Calculated properties

S diffusion along the coincidence interface of Cu(111) with O-terminated α-quartz SiO2(0001) (4:1 supercell match, relative rotation 0°, with the strain (2.8% and 2.8%) applied to SiO2) was studied in DFT-PBEsol (remark: the same calculation in r2SCAN missed its lab check; an idealized interface), where its ΔE_sub of S relative to the most stable S state there equals 0.12 eV, its energy of the S_Cu–V_Cu pair relative to the most stable S state there equals 0.00 eV and its energy of interstitial or interstitialcy S above the most favourable S configuration there equals 0.61 eV. Within DFT-PBEsol, S diffusion along the coincidence interface of Rh(111) with N-terminated wurtzite AlN(000-1) (4:3 supercell match, relative rotation 30°, with the strain (-0.1% and -0.1%) applied to AlN) (remark: the same calculation in r2SCAN missed its lab check; an idealized interface) is found to have a ΔE_sub of S relative to the most stable S state there of 0.00 eV. S diffusion in bulk Rh was studied in DFT-r2SCAN (remark: this method missed its lab check), where its ΔE_sub of S relative to the most stable S state there equals 0.00 eV, its energy of the S_Rh–V_Rh pair relative to the most stable S state there equals 1.12 eV and its energy of interstitial or interstitialcy S above the most favourable S configuration there equals 0.86 eV.